Computed values

LiRhIn2 (Fm-3m) was studied in DFT-PBEsol, where its mass density equals 8.497 g/cm³, its average nearest-neighbour interatomic distance equals 2.783 angstrom, its lattice parameter a equals 6.426 angstrom and its average nearest-neighbor distance at the 8-coordinate In site equals 2.783 angstrom.
Within SevenNet-0 (machine-learned potential), ordered RuGe0.5Si0.5 (Fm-3m) is found to have an enthalpy of formation of -0.39 eV/atom.
Within DFT-PBEsol, rock-salt KH is found to have a Voigt–Reuss–Hill shear modulus of 11.13 GPa, a Hill-averaged Young's modulus of 26.70 GPa, a C11 of 32.10 GPa, a C12 of 6.14 GPa, a C44 of 10.04 GPa and a max. Γ phonon freq. (computed cell) of 651.4 cm⁻¹.
Ta2VN3 (P-6m2) (using the Ta2NbN3 cell parameters) was studied in DFT (r2SCAN), where its density of states within about 0.2 eV of the Fermi energy equals 0.059 states/eV per atom.